Compound & Space group & Method & Result & observed \\
\hline
Fr2 Pu1 Se3 & C2/m & r²SCAN+rVV10 & net magnetization 0.21 T & - \\
Fe1 K2 O6 Pu1 & Fm-3m & r²SCAN+U & net magnetization 0.53 T & - \\
Al4 Gd3 O12 Y1 & Pm & DFT (r2SCAN) & net magnetization 0.40 T & - \\
ScMgCo4 & F-43m & DFT (r2SCAN) & net magnetization 0.81 T; spin polarization of the density of states at the Fermi level -62 % & - \\
MnCoPdAl & F-43m & DFT (r2SCAN) & net magnetization 1.12 T; spin polarization of the density of states at the Fermi level 59 % & - \\
Co1 Pt3 & I4/mmm & DFT (r2SCAN) & net magnetization 0.63 T; spin polarization of the density of states at the Fermi level -35 % & Co1 Pt3 (Pm-3m): saturation magnetisation = 0.377 T \\
Co1 Fe3 Rh2 & Cmmm & DFT (r2SCAN) & net magnetization 2.06 T; spin polarization of the density of states at the Fermi level -69 % & - \\
Fe6 Ga1 Ir1 & R-3m & DFT (r2SCAN) & net magnetization 2.02 T; spin polarization of the density of states at the Fermi level -29 % & - \\
Co5 Ta1 V2 & I4/mmm & DFT (r2SCAN) & net magnetization 0.96 T; spin polarization of the density of states at the Fermi level 69 % & - \\
Ba6 In2 Ir1 & P2$_{1}$/c & DFT (r2SCAN) & net magnetization 0.082 T; spin polarization of the density of states at the Fermi level -82 % & - \\
Np1 O6 Rb3 Sr2 & C2/m & DFT (r2SCAN) & net magnetization 0.10 T & - \\
H6 Ir1 K2 & Fm-3m & DFT (r2SCAN) & net magnetization 0.085 T & - \\
Ni4 Rh1 Y1 & Cmmm & DFT (r2SCAN) & net magnetization 0.30 T; spin polarization of the density of states at the Fermi level -36 % & - \\
C$_{20}$H$_{20}$MnN$_{6}$O$_{10}$ & P-1 & r²SCAN+rVV10 & net magnetization 0.11 T & - \\
Ba1 Cu1 F8 Sr2 & P-1 & DFT (r2SCAN) & net magnetization 0.059 T & - \\
Cs3 Np1 Se6 Tl2 & C2/m & r²SCAN+rVV10 & net magnetization 0.099 T; spin polarization of the density of states at the Fermi level 12 % & - \\
Cl6 Hg1 Pa1 Rb2 & R3 & r²SCAN+rVV10 & net magnetization 0.030 T & - \\
EuCoO$_{3}$ perovskite & - & r²SCAN+U & net magnetization 1.32 T & - \\
Ti2FeGa2 & I41/amd & DFT (r2SCAN) & net magnetization 0.005 T; spin polarization of the density of states at the Fermi level -41 % & - \\
Ba1 Eu1 O6 Zr2 & P4/mmm & DFT (r2SCAN) & net magnetization 0.56 T & - \\
Co1 Pd1 Pt1 & C2/m & DFT (r2SCAN) & net magnetization 0.78 T; spin polarization of the density of states at the Fermi level -66 % & - \\
trirutile LiNiFeF$_{6}$ & P4$_{2}$nm & r²SCAN+U & net magnetization 0.36 T & - \\
Ag1 La1 Sc2 & P4mm & DFT (r2SCAN) & net magnetization 0.16 T; spin polarization of the density of states at the Fermi level -15 % & - \\
B2 Pu1 Ru3 & P6/mmm & DFT (r2SCAN) & net magnetization 0.61 T; spin polarization of the density of states at the Fermi level 60 % & - \\